formula  space group  case  method  remark  net magnetic moment μ [μB per atom]
La3MnBr3  Pm-3m  -  WC  not the ground state  0.24
TiTaO4  Pmn21  biaxially strained by +2% in the (100) plane, cell otherwise fixed  DFT-PBE  -  0.10
SrCaCr4O8  Immm  -  DFT-r2SCAN  -  0.86
KCr3NbO9  Pmn21  -  PBE+U  -  0.43
CoCl2  -  two-dimensional (2D) nanosheet  DFT-r2SCAN  -  1.00
CrMoN2  P-3m1  keeping the WMoN2 lattice  LDA (VWN)  -  0.00
Ni2HfTiO6  R3  -1.6% biaxial strain in the (0001) plane  DFT-PBEsol  -  0.40
TiGa3O6  R3  -  DFT-PBE  -  0.09
L10 MnPd  P4/mmm  -  RPBE  not the ground state  2.24
perovskite TlMnF3  -  keeping the KMnF3 lattice  DFT-r2SCAN  -  1.00
H2FeSeO5  C2/c  -  DFT-HSE06  -  0.44
Cr2PI  Pmn21  -  DFT (LDA)  -  0.00
Lu2NiSi4O12  C2/m  -  DFT-r2SCAN  -  0.10
MnPd2Cu  Fm-3m  -  DFT-PBEsol  -  1.12
Ba2FeTaO6  P4/mmm  +2.4% strain applied along the [100] axis  DFT-PBE  not the ground state  0.43
Mn2SeTe  -  two-dimensional (2D) nanosheet  optB88-vdW  not the ground state  1.64
Ba2Mn2OSe2F2  I4/mmm  antiferromagnetic order between adjacent (101) planes  LDA+U  -  0.00
CrTiCN  R3m  -  DFT-PBEsol  -  0.38
H4MnO2BrCl  Cm  +1% strain applied along the [010] axis  DFT-PBE  -  0.56
CdMn3Se4  P3m1  -  DFT-PBE  -  1.88
RuRhCo2  P3m1  -1.5% biaxial strain parallel to (0001)  DFT-PBEsol  -  0.74
PtCo2Ni  P3m1  -2.4% strain applied along the [1-100] axis  PW91  -  1.13
MnSiN2  Pna21  -0.5% biaxial strain in the (010) plane  DFT-r2SCAN  -  0.00
La2FeAlO6  Fm-3m  at 5 GPa  PBEsol+U  -  0.50